Formula; System; Theory; Remark; Result
CHC on RhAl(110) with mixed Al/Rh termination; 1.01 nm² cell; rev-vdW-DF2; -; "work function at an adsorbate density of 8.9 nm⁻² 3.80 eV; layer-averaged Bader charge of the adsorbates at a surface density of 8.9 nm⁻² -0.72 e; work function at an adsorbate density of 11.9 nm⁻² 2.75 eV; layer-averaged Bader charge of the adsorbates at a surface density of 11.9 nm⁻² -0.75 e"
Ga2O3 in the amorphous state; "Ga atom (neighbours O at 1.85, 1.85, 1.88 and 1.90 Å; nearest metal Ga at 2.95 Å; 4.99 Å from the defect) at an O vacancy (charge +1; the missing O was bonded to 3 Ga; nearest metals Ga at 1.7 Å, Ga at 2.1 Å, Ga at 2.4 Å, Ga at 3.2 Å and Ga at 3.4 Å)"; DFT (r2SCAN); "not checked against measurements; a learned potential made the glass; this method's Ga and In couplings were 30 to 70% too small in two measured radicals; the isotropic part lacks core polarization; this form is never the stable one in HSE06"; "⁶⁹Ga Fermi-contact hyperfine constant 117 MHz; smallest-magnitude principal component of the ⁶⁹Ga HFC tensor 114 MHz; gallium-69 principal hyperfine parameter A of intermediate magnitude 114 MHz; principal ⁶⁹Ga hyperfine coupling constant of largest magnitude 122 MHz"